BaGaBi (#156) | r2SCAN | bulk modulus: 35 GPa